Calculated properties

compound & case & functional & remark & result \\
\hline
gaseous CCl4 & name: carbon tetrachloride & G0W0@ωB97X-D3(BJ)//ωB97X-D3(BJ) & not checked against measurements & binding energy of occupied level 5 counted down from the HOMO, degenerate levels counted once 20.5 eV; binding energy of occupied level 6 counted down from the HOMO, degenerate levels counted once 25.9 eV; binding energy of occupied level 7 counted down from the HOMO, degenerate levels counted once 29.9 eV \\
gaseous COS & name: carbonyl sulfide & G0W0@ωB97X-D3(BJ)//ωB97X-D3(BJ) & not checked against measurements & binding energy of occupied level 5 counted down from the HOMO, degenerate levels counted once 25.3 eV; binding energy of occupied level 6 counted down from the HOMO, degenerate levels counted once 35.0 eV \\